Calculated properties

We ran r2SCAN + T-matrix and Boltzmann transport on As-site Cl in GaAs (neutral charge state, relaxed off-site Cl, defect density 1e20 cm^-3) (remark: this method missed its lab check; rough, as an atom is too loosely held to be harmonic) and found that its avg. phonon-defect relaxation rate 1/τ_def (f = 0.5 THz) is 1.1 ns⁻¹, its avg. phonon-defect relaxation rate 1/τ_def (f = 1 THz) is 120 ns⁻¹, its avg. phonon-defect relaxation rate 1/τ_def (f = 1.5 THz) is 77 ns⁻¹, its avg. phonon-defect relaxation rate 1/τ_def (f = 2 THz) is 92 ns⁻¹, its avg. phonon-defect relaxation rate 1/τ_def (f = 3 THz) is 89 ns⁻¹ and its avg. phonon-defect relaxation rate 1/τ_def (f = 4 THz) is 170 ns⁻¹.

We ran r2SCAN + T-matrix and Boltzmann transport on F on O's site in MgO (space group Fm-3m) (charge +1, no free-carrier scattering, 1e20 defects/cm³) (remark: this method missed its lab check on dopants that give free carriers; the defect's scattering is probably a little low) and found that its avg. phonon-defect relaxation rate 1/τ_def (f = 2 THz) is 0.25 ns⁻¹, its avg. phonon-defect relaxation rate 1/τ_def (f = 3 THz) is 1.3 ns⁻¹, its avg. phonon-defect relaxation rate 1/τ_def (f = 4 THz) is 3.3 ns⁻¹, its avg. phonon-defect relaxation rate 1/τ_def (f = 6 THz) is 11 ns⁻¹, its avg. phonon-defect relaxation rate 1/τ_def (f = 8 THz) is 67 ns⁻¹ and its avg. phonon-defect relaxation rate 1/τ_def (f = 12 THz) is 94 ns⁻¹.

We ran PBEsol (partly with r2SCAN force constants) + T-matrix and Boltzmann transport on Si-site Cu in 4H-SiC (4H crystal, h site of the Si sublattice, uncharged defects, spin 2S = 3, n_def = 1×10²⁰ cm⁻³) (remark: the same calculation in r2SCAN missed its lab check; leaves out scattering by the defect's spin or reorientation; from a small supercell, whose images affect the defect strongly) and found that its avg. phonon-defect relaxation rate 1/τ_def (f = 2 THz) is 0.35 ns⁻¹, its avg. phonon-defect relaxation rate 1/τ_def (f = 3 THz) is 2.8 ns⁻¹, its avg. phonon-defect relaxation rate 1/τ_def (f = 4 THz) is 28 ns⁻¹, its avg. phonon-defect relaxation rate 1/τ_def (f = 6 THz) is 130 ns⁻¹, its avg. phonon-defect relaxation rate 1/τ_def (f = 8 THz) is 78 ns⁻¹ and its avg. phonon-defect relaxation rate 1/τ_def (f = 12 THz) is 100 ns⁻¹.

We ran PBEsol (partly with r2SCAN force constants) + T-matrix and Boltzmann transport on In-site Ga in InAs (charge state 0, 1×10²⁰ defects per cm³) (remark: the same calculation in r2SCAN missed its lab check; the host's gap nearly or wholly closes in this functional) and found that its avg. phonon-defect relaxation rate 1/τ_def (f = 0.5 THz) is 0.030 ns⁻¹, its avg. phonon-defect relaxation rate 1/τ_def (f = 1 THz) is 1.2 ns⁻¹, its avg. phonon-defect relaxation rate 1/τ_def (f = 1.5 THz) is 21 ns⁻¹ and its avg. phonon-defect relaxation rate 1/τ_def (f = 2 THz) is 35 ns⁻¹.

We ran HSE06 (partly with r2SCAN force constants) + T-matrix and Boltzmann transport on Hf-site Ca in baddeleyite-type HfO₂ (1×10²⁰ cm⁻³ of defects in the -2 charge state, neglecting phonon-carrier scattering) (remark: the same calculation in r2SCAN missed its lab check on dopants that give free carriers; the defect's scattering is probably a little low; the host's anharmonic force constants fit less well than usual) and found that its avg. phonon-defect relaxation rate 1/τ_def (f = 1.5 THz) is 1.9 ns⁻¹, its avg. phonon-defect relaxation rate 1/τ_def (f = 2 THz) is 5.3 ns⁻¹, its avg. phonon-defect relaxation rate 1/τ_def (f = 3 THz) is 28 ns⁻¹, its avg. phonon-defect relaxation rate 1/τ_def (f = 4 THz) is 65 ns⁻¹, its avg. phonon-defect relaxation rate 1/τ_def (f = 6 THz) is 86 ns⁻¹ and its avg. phonon-defect relaxation rate 1/τ_def (f = 8 THz) is 92 ns⁻¹.

We ran PBEsol (partly with r2SCAN force constants) + T-matrix and Boltzmann transport on Al-site As in cubic AlP (1×10²⁰ cm⁻³ of defects in the +2 charge state, neglecting phonon-carrier scattering) (remark: the same calculation in r2SCAN missed its lab check on dopants that give free carriers; the defect's scattering is probably a little low) and found that its avg. phonon-defect relaxation rate 1/τ_def (f = 1 THz) is 0.17 ns⁻¹, its avg. phonon-defect relaxation rate 1/τ_def (f = 1.5 THz) is 1.1 ns⁻¹, its avg. phonon-defect relaxation rate 1/τ_def (f = 2 THz) is 4.4 ns⁻¹, its avg. phonon-defect relaxation rate 1/τ_def (f = 3 THz) is 43 ns⁻¹, its avg. phonon-defect relaxation rate 1/τ_def (f = 4 THz) is 79 ns⁻¹ and its avg. phonon-defect relaxation rate 1/τ_def (f = 6 THz) is 40 ns⁻¹.

When Ga-site La in beta-Ga₂O₃ (octahedral Ga site, neutral charge state, defect concentration 1 × 10²⁰ cm⁻³) is calculated with r2SCAN + T-matrix and Boltzmann transport (remark: this method missed its lab check), the avg. phonon-defect relaxation rate 1/τ_def (f = 1.5 THz) is 98 ns⁻¹, the avg. phonon-defect relaxation rate 1/τ_def (f = 2 THz) is 34 ns⁻¹, the avg. phonon-defect relaxation rate 1/τ_def (f = 3 THz) is 110 ns⁻¹, the avg. phonon-defect relaxation rate 1/τ_def (f = 4 THz) is 85 ns⁻¹ and the avg. phonon-defect relaxation rate 1/τ_def (f = 6 THz) is 86 ns⁻¹.

When H at an interstitial site in c-BN (1×10²⁰ cm⁻³ of defects in the -1 charge state, neglecting phonon-carrier scattering) is calculated with PBEsol (partly with r2SCAN force constants) + T-matrix and Boltzmann transport (remark: the same calculation in r2SCAN missed its lab check on dopants that give free carriers; the defect's scattering is probably a little low), the avg. phonon-defect relaxation rate 1/τ_def (f = 3 THz) is 0.16 ns⁻¹, the avg. phonon-defect relaxation rate 1/τ_def (f = 4 THz) is 0.59 ns⁻¹, the avg. phonon-defect relaxation rate 1/τ_def (f = 6 THz) is 5.3 ns⁻¹, the avg. phonon-defect relaxation rate 1/τ_def (f = 8 THz) is 120 ns⁻¹, the avg. phonon-defect relaxation rate 1/τ_def (f = 12 THz) is 150 ns⁻¹ and the avg. phonon-defect relaxation rate 1/τ_def (f = 16 THz) is 95 ns⁻¹.

When Ga-site Mg in GaP (1×10²⁰ cm⁻³ of defects in the -1 charge state, neglecting phonon-carrier scattering) is calculated with HSE06 (partly with r2SCAN force constants) + T-matrix and Boltzmann transport (remark: the same calculation in r2SCAN missed its lab check on dopants that give free carriers; the defect's scattering is probably a little low), the avg. phonon-defect relaxation rate 1/τ_def (f = 0.5 THz) is 0.011 ns⁻¹, the avg. phonon-defect relaxation rate 1/τ_def (f = 1 THz) is 0.19 ns⁻¹, the avg. phonon-defect relaxation rate 1/τ_def (f = 1.5 THz) is 1.1 ns⁻¹, the avg. phonon-defect relaxation rate 1/τ_def (f = 2 THz) is 4.6 ns⁻¹ and the avg. phonon-defect relaxation rate 1/τ_def (f = 3 THz) is 28 ns⁻¹.

When Be-site Hf in α-BeO (1×10²⁰ cm⁻³ of defects in the +2 charge state, neglecting phonon-carrier scattering) is calculated with PBEsol (partly with r2SCAN force constants) + T-matrix and Boltzmann transport (remark: the same calculation in r2SCAN missed its lab check on dopants that give free carriers; the defect's scattering is probably a little low; rough, as a distortion around the defect is nearly unstable), the avg. phonon-defect relaxation rate 1/τ_def (f = 3 THz) is 740 ns⁻¹, the avg. phonon-defect relaxation rate 1/τ_def (f = 4 THz) is 210 ns⁻¹, the avg. phonon-defect relaxation rate 1/τ_def (f = 6 THz) is 93 ns⁻¹, the avg. phonon-defect relaxation rate 1/τ_def (f = 8 THz) is 96 ns⁻¹, the avg. phonon-defect relaxation rate 1/τ_def (f = 12 THz) is 120 ns⁻¹ and the avg. phonon-defect relaxation rate 1/τ_def (f = 16 THz) is 130 ns⁻¹.

We ran r2SCAN + T-matrix and Boltzmann transport on Al-site Re in AlN (defect charge +2, spin moment 2 μB, concentration 1·10²⁰ cm⁻³, neglecting scattering by free electrons and holes) (remark: this method missed its lab check on dopants that give free carriers; the defect's scattering is probably a little low; leaves out scattering by the defect's spin or reorientation) and found that its avg. phonon-defect relaxation rate 1/τ_def (f = 2 THz) is 23 ns⁻¹, its avg. phonon-defect relaxation rate 1/τ_def (f = 3 THz) is 190 ns⁻¹, its avg. phonon-defect relaxation rate 1/τ_def (f = 4 THz) is 360 ns⁻¹, its avg. phonon-defect relaxation rate 1/τ_def (f = 6 THz) is 84 ns⁻¹, its avg. phonon-defect relaxation rate 1/τ_def (f = 8 THz) is 100 ns⁻¹ and its avg. phonon-defect relaxation rate 1/τ_def (f = 12 THz) is 130 ns⁻¹.

When P-site Cl in cubic BP (1×10²⁰ cm⁻³ of defects in the +2 charge state, neglecting phonon-carrier scattering) is calculated with HSE06 (partly with r2SCAN force constants) + T-matrix and Boltzmann transport (remark: the same calculation in r2SCAN missed its lab check on dopants that give free carriers; from a small supercell, whose images affect the defect strongly), the avg. phonon-defect relaxation rate 1/τ_def (f = 1.5 THz) is 0.33 ns⁻¹, the avg. phonon-defect relaxation rate 1/τ_def (f = 2 THz) is 1.2 ns⁻¹, the avg. phonon-defect relaxation rate 1/τ_def (f = 3 THz) is 11 ns⁻¹, the avg. phonon-defect relaxation rate 1/τ_def (f = 4 THz) is 320 ns⁻¹, the avg. phonon-defect relaxation rate 1/τ_def (f = 6 THz) is 52 ns⁻¹ and the avg. phonon-defect relaxation rate 1/τ_def (f = 8 THz) is 89 ns⁻¹.

When Co on In's site in ZnInGaO4 (space group R3m) (ordered model, neutral, 1e20 defects/cm³) is calculated with r2SCAN + T-matrix and Boltzmann transport (remark: this method missed its lab check; the real, disordered material conducts heat much less well), the avg. phonon-defect relaxation rate 1/τ_def (f = 0.5 THz) is 0.0085 ns⁻¹, the avg. phonon-defect relaxation rate 1/τ_def (f = 1 THz) is 0.14 ns⁻¹, the avg. phonon-defect relaxation rate 1/τ_def (f = 1.5 THz) is 0.72 ns⁻¹, the avg. phonon-defect relaxation rate 1/τ_def (f = 2 THz) is 1.9 ns⁻¹, the avg. phonon-defect relaxation rate 1/τ_def (f = 3 THz) is 28 ns⁻¹ and the avg. phonon-defect relaxation rate 1/τ_def (f = 4 THz) is 34 ns⁻¹.

We ran HSE06 (partly with r2SCAN force constants) + T-matrix and Boltzmann transport on In-site Hf in InP (1×10²⁰ cm⁻³ of defects in the +1 charge state, neglecting phonon-carrier scattering) (remark: the same calculation in r2SCAN missed its lab check on dopants that give free carriers; the defect's scattering is probably a little low) and found that its avg. phonon-defect relaxation rate 1/τ_def (f = 0.5 THz) is 0.053 ns⁻¹, its avg. phonon-defect relaxation rate 1/τ_def (f = 1 THz) is 1.3 ns⁻¹, its avg. phonon-defect relaxation rate 1/τ_def (f = 1.5 THz) is 12 ns⁻¹, its avg. phonon-defect relaxation rate 1/τ_def (f = 2 THz) is 28 ns⁻¹ and its avg. phonon-defect relaxation rate 1/τ_def (f = 3 THz) is 15 ns⁻¹.

When Y on Zn's site in wurtzite ZnO (space group P63mc) (charge +1, no free-carrier scattering, 1e20 defects/cm³) is calculated with HSE06 (partly with r2SCAN force constants) + T-matrix and Boltzmann transport (remark: the same calculation in r2SCAN missed its lab check on dopants that give free carriers; the defect's scattering is probably a little low; the longest shear waves are probably too slow), the avg. phonon-defect relaxation rate 1/τ_def (f = 0.5 THz) is 0.28 ns⁻¹ and the avg. phonon-defect relaxation rate 1/τ_def (f = 1 THz) is 4.1 ns⁻¹.

When N-site B in β-Si₃N₄ (1 × 10²⁰ cm⁻³ neutral defects at N sites (Wyckoff 2c, threefold axis), with B relaxing away from the lattice site) is calculated with HSE06 (partly with r2SCAN force constants) + T-matrix and Boltzmann transport (remark: the same calculation in r2SCAN missed its lab check; this method makes the pure crystal's conductivity far too high), the avg. phonon-defect relaxation rate 1/τ_def (f = 2 THz) is 0.36 ns⁻¹, the avg. phonon-defect relaxation rate 1/τ_def (f = 3 THz) is 4.8 ns⁻¹, the avg. phonon-defect relaxation rate 1/τ_def (f = 4 THz) is 4.8 ns⁻¹, the avg. phonon-defect relaxation rate 1/τ_def (f = 6 THz) is 89 ns⁻¹, the avg. phonon-defect relaxation rate 1/τ_def (f = 8 THz) is 97 ns⁻¹ and the avg. phonon-defect relaxation rate 1/τ_def (f = 12 THz) is 100 ns⁻¹.

When Al-site C in AlSb (1×10²⁰ cm⁻³ of defects in the +1 charge state, neglecting phonon-carrier scattering) is calculated with HSE06 (partly with r2SCAN force constants) + T-matrix and Boltzmann transport (remark: the same calculation in r2SCAN missed its lab check on dopants that give free carriers; the defect's scattering is probably a little low), the avg. phonon-defect relaxation rate 1/τ_def (f = 0.5 THz) is 0.023 ns⁻¹, the avg. phonon-defect relaxation rate 1/τ_def (f = 1 THz) is 0.54 ns⁻¹, the avg. phonon-defect relaxation rate 1/τ_def (f = 1.5 THz) is 7.8 ns⁻¹, the avg. phonon-defect relaxation rate 1/τ_def (f = 2 THz) is 46 ns⁻¹ and the avg. phonon-defect relaxation rate 1/τ_def (f = 3 THz) is 87 ns⁻¹.

We ran r2SCAN + T-matrix and Boltzmann transport on O-site H in rutile SnO₂ (1×10²⁰ cm⁻³ of defects in the +1 charge state, neglecting phonon-carrier scattering) (remark: this method missed its lab check on dopants that give free carriers; the defect's scattering is probably a little low; rough, as a distortion around the defect is nearly unstable) and found that its avg. phonon-defect relaxation rate 1/τ_def (f = 1.5 THz) is 12 ns⁻¹, its avg. phonon-defect relaxation rate 1/τ_def (f = 2 THz) is 140 ns⁻¹, its avg. phonon-defect relaxation rate 1/τ_def (f = 3 THz) is 68 ns⁻¹, its avg. phonon-defect relaxation rate 1/τ_def (f = 4 THz) is 40 ns⁻¹, its avg. phonon-defect relaxation rate 1/τ_def (f = 6 THz) is 39 ns⁻¹ and its avg. phonon-defect relaxation rate 1/τ_def (f = 8 THz) is 50 ns⁻¹.

We ran r2SCAN + T-matrix and Boltzmann transport on substitutional Ta in Si (defect charge -1, spin moment 2 μB, concentration 1·10²⁰ cm⁻³, neglecting scattering by free electrons and holes) (remark: this method missed its lab check on dopants that give free carriers; leaves out scattering by the defect's spin or reorientation) and found that its avg. phonon-defect relaxation rate 1/τ_def (f = 1 THz) is 1.4 ns⁻¹, its avg. phonon-defect relaxation rate 1/τ_def (f = 1.5 THz) is 18 ns⁻¹, its avg. phonon-defect relaxation rate 1/τ_def (f = 2 THz) is 640 ns⁻¹, its avg. phonon-defect relaxation rate 1/τ_def (f = 3 THz) is 82 ns⁻¹, its avg. phonon-defect relaxation rate 1/τ_def (f = 4 THz) is 190 ns⁻¹ and its avg. phonon-defect relaxation rate 1/τ_def (f = 6 THz) is 130 ns⁻¹.

When Ge-site Ca in zinc-blende GeSi (ordered structure, charge state -2, off-center Ca, free-carrier scattering neglected, defect concentration 1 × 10²⁰ cm⁻³) is calculated with HSE06 (partly with r2SCAN force constants) + T-matrix and Boltzmann transport (remark: the same calculation in r2SCAN missed its lab check on dopants that give free carriers; from a small supercell, whose images affect the defect strongly; the real, disordered material conducts heat much less well), the avg. phonon-defect relaxation rate 1/τ_def (f = 0.5 THz) is 0.083 ns⁻¹, the avg. phonon-defect relaxation rate 1/τ_def (f = 1 THz) is 1.5 ns⁻¹, the avg. phonon-defect relaxation rate 1/τ_def (f = 1.5 THz) is 13 ns⁻¹, the avg. phonon-defect relaxation rate 1/τ_def (f = 2 THz) is 160 ns⁻¹, the avg. phonon-defect relaxation rate 1/τ_def (f = 3 THz) is 160 ns⁻¹ and the avg. phonon-defect relaxation rate 1/τ_def (f = 4 THz) is 120 ns⁻¹.

When N-site F in GaN (1×10²⁰ cm⁻³ neutral defects, fluorine relaxed off-site into a vacancy–interstitial-like configuration) is calculated with HSE06 (partly with r2SCAN force constants) + T-matrix and Boltzmann transport (remark: the same calculation in r2SCAN missed its lab check; rough, as an atom is too loosely held to be harmonic), the avg. phonon-defect relaxation rate 1/τ_def (f = 1 THz) is 0.64 ns⁻¹, the avg. phonon-defect relaxation rate 1/τ_def (f = 1.5 THz) is 6.7 ns⁻¹, the avg. phonon-defect relaxation rate 1/τ_def (f = 2 THz) is 150 ns⁻¹, the avg. phonon-defect relaxation rate 1/τ_def (f = 3 THz) is 100 ns⁻¹, the avg. phonon-defect relaxation rate 1/τ_def (f = 4 THz) is 57 ns⁻¹ and the avg. phonon-defect relaxation rate 1/τ_def (f = 6 THz) is 64 ns⁻¹.

When substitutional Mg in C (space group #227) (defect charge +1, spin moment 3 μB, concentration 1·10²⁰ cm⁻³, neglecting scattering by free electrons and holes) is calculated with r2SCAN + T-matrix and Boltzmann transport (remark: this method missed its lab check on dopants that give free carriers; leaves out scattering by the defect's spin or reorientation), the avg. phonon-defect relaxation rate 1/τ_def (f = 4 THz) is 1.9 ns⁻¹, the avg. phonon-defect relaxation rate 1/τ_def (f = 6 THz) is 370 ns⁻¹, the avg. phonon-defect relaxation rate 1/τ_def (f = 8 THz) is 57 ns⁻¹, the avg. phonon-defect relaxation rate 1/τ_def (f = 12 THz) is 56 ns⁻¹, the avg. phonon-defect relaxation rate 1/τ_def (f = 16 THz) is 130 ns⁻¹ and the avg. phonon-defect relaxation rate 1/τ_def (f = 24 THz) is 110 ns⁻¹.

When a vacant Zr lattice site in monoclinic ZrO₂ (1×10²⁰ cm⁻³ of defects in the -4 charge state, neglecting phonon-carrier scattering) is calculated with r2SCAN + T-matrix and Boltzmann transport (remark: this method missed its lab check on dopants that give free carriers; the defect's scattering is probably a little low; the change in the bonds probably reaches beyond the atoms calculated; the host's anharmonic force constants fit less well than usual; a lower structure may have been missed; this charge state may not be the stable one), the avg. phonon-defect relaxation rate 1/τ_def (f = 1.5 THz) is 27 ns⁻¹, the avg. phonon-defect relaxation rate 1/τ_def (f = 2 THz) is 100 ns⁻¹, the avg. phonon-defect relaxation rate 1/τ_def (f = 3 THz) is 250 ns⁻¹, the avg. phonon-defect relaxation rate 1/τ_def (f = 4 THz) is 200 ns⁻¹, the avg. phonon-defect relaxation rate 1/τ_def (f = 6 THz) is 220 ns⁻¹ and the avg. phonon-defect relaxation rate 1/τ_def (f = 8 THz) is 220 ns⁻¹.

When Ba on Al's site in alpha-Al2O3 (space group R-3c) (charge -1, Ba relaxed off the site, no free-carrier scattering, 1e20 defects/cm³) is calculated with r2SCAN + T-matrix and Boltzmann transport (remark: this method missed its lab check on dopants that give free carriers; the defect's scattering is probably a little low), the avg. phonon-defect relaxation rate 1/τ_def (f = 2 THz) is 2.9 ns⁻¹, the avg. phonon-defect relaxation rate 1/τ_def (f = 3 THz) is 34 ns⁻¹, the avg. phonon-defect relaxation rate 1/τ_def (f = 4 THz) is 400 ns⁻¹, the avg. phonon-defect relaxation rate 1/τ_def (f = 6 THz) is 160 ns⁻¹, the avg. phonon-defect relaxation rate 1/τ_def (f = 8 THz) is 190 ns⁻¹ and the avg. phonon-defect relaxation rate 1/τ_def (f = 12 THz) is 260 ns⁻¹.